* FeZn13 (C2/m, #12), Ga substituting for Zn (Ga_Zn) (site 1 of 5), 7.69% Ga: r²SCAN+rVV10 near-Fermi-level density of states (DOS, window half-width ≈ 0.4 eV) 0.251 states/eV per atom
* Sr2Pt4Zn3In (P-4m2), Tl substituting for In, 1 in 4: r²SCAN+D3(BJ)-ATM ΔE_sub 0.89 eV
* Mg6AlO8 (Fm-3m), neutral O vacancy (6-fold site), 60-atom cell, from the pure elements: AM05 (remark: doubtful: it includes the strain energy of another functional's geometry) formation energy E_f 2.26 eV
* MnN(101) slab (I4/m, #87), 8.3 Å film: PBEsol near-Fermi-level density of states (DOS, window half-width ≈ 0.2 eV) 0.691 states/eV per atom, degree of spin polarisation around E_F -21.64 %, largest on-site spin moment 1.469 μB
* Lu2Ge2O7 (C2/m, #12): PBEsol bulk elastic modulus 137 GPa
* Sc2Ga5Al (Pbam), neutral Ga-on-Al antisite, 32-atom cell: LDA near-Fermi-level density of states (DOS, window half-width ≈ 0.4 eV) 0.380 states/eV per atom
* ReGaSi (P4/nmm), (110) surface, 9.0 Å film: PBEsol surface energy per unit area 2.23 J/m^2
* Sr2PtNi3Sb4 (P-4m2, #115): PBEsol+DMFT maximum long-time d-shell magnetic moment in the paramagnetic phase 0.142 μB, largest instantaneous d-shell moment m_inst 0.956 μB
* Hg4SSe3 (Pmn2_1, #31), P substituting for Se (P_Se) (site 2 of 2), 1 in 12: M08-SO largest on-site spin moment 0.070 μB
* HgZn2S2Se (R3m, #160), neutral Zn-on-Hg antisite (Zn_Hg), 24-atom cell: HSE06 calculated maximum gap around the Fermi energy 1.278 eV, calculated ε(lowest unoccupied) − ε(highest occupied) 1.278 eV
* TaPt(110) slab (Cmcm, #63), 5.4 Å film: N12 near-Fermi-level density of states (DOS, window half-width ≈ 0.2 eV) 1.043 states/eV per atom
* Y5CuGa4 (P4/mmm, #123): PBEsol volume per atom 21.6 Å³/atom
* Hf2NiGe2 (C2/m), (010) surface, 7.8 Å film: PBEsol surface energy per unit area 2.27 J/m^2
* CaRh2Ge2 (I4/mmm), Hf substituting for Ca, 1 in 5: r²SCAN+SOC (remark: doubtful: it includes the strain energy of another functional's geometry) ΔE_sub 1.60 eV
* CrPt3 (P63/mmc): r²SCAN+rVV10 total magnetic moment per atom 0.69 Bohr magnetons per atom; vs measured: CrPt3 (Cu3Au type, Pm-3m): saturation moment per atom = 0.545 μB (0 K, ordered state)
* AuAlSe2 (I-42d, #122): r2SCAN ΔE_f -0.57 eV/atom
* Zr4RuRh(110) slab (P4/mmm, #123), 6.9 Å film: HSE06 (remark: doubtful: it includes the strain energy of another functional's geometry) surface energy per unit area 1.85 J/m^2
* Sb3Te2 (R-3m), (11-20) surface, 10.5 Å film: r2SCAN work function φ 4.79 eV
* 3R-LaCuO2, Cr substituting for Cu (Cr_Cu), 1 in 8: PBEsol0 calculated maximum gap around the Fermi energy 2.793 eV, calculated ε(lowest unoccupied) − ε(highest occupied) 2.793 eV, net magnetic moment of the simulation cell (spin only) 5 μB
* Ca2AlGa3B4O14 (R3): r2SCAN volume per atom 13.6 Å³/atom
* K3OBr(100) slab (P4/mbm, #127), 14.5 Å film: HSE06 surface energy per unit area 0.27 J/m^2
* CaAuGa (Imm2, #44): WC near-Fermi-level density of states (DOS, window half-width ≈ 0.2 eV) 0.497 states/eV per atom
* Ti5Mn4Fe (P4/mmm, #123): WC total magnetic moment per atom 0.30 Bohr magnetons per atom
* La6Co2N (C2/m, #12): r2SCAN near-Fermi-level density of states (DOS, window half-width ≈ 0.2 eV) 0.838 states/eV per atom
* InGaAl2N4(010) slab (C2/m, #12), 7.5 Å film: HSE06 E_vac − E_CBM 4.30 eV
* Au6Ag5In(001) slab (Immm, #71), 18.2 Å film: HSEsol calculated E_gap 0.00 eV
* A15 V3Pt (Pm-3n), Cd substituting for Pt, 1 in 8: PET-MAD-S 1.6 (machine-learned potential) ΔE_sub 3.19 eV
* Y2GeSb, (001)-cut slab, about 8 Å thick (on the ordered crystal's own axes), with Lu for the outermost Y: PBEsol work function φ 3.71 eV
* BaAuAl2Ge (I4mm, #107): OFR2 near-Fermi-level density of states (DOS, window half-width ≈ 0.2 eV) 0.290 states/eV per atom
* Hf2Zr3Se4Te6 (Cm, #8): rVV10 near-Fermi-level density of states (DOS, window half-width ≈ 0.4 eV) 0.286 states/eV per atom
* Y7Ga3N2 (P2/m, #10), Al substituting for Ga (Al_Ga) (16-fold site), 1 in 6: SG4 near-Fermi-level density of states (DOS, window half-width ≈ 0.4 eV) 0.468 states/eV per atom
* Zr4PdAu(110) slab (P4/mmm, #123), 7.0 Å film: HSE06 near-Fermi-level density of states (DOS, window half-width ≈ 0.2 eV) 0.983 states/eV per atom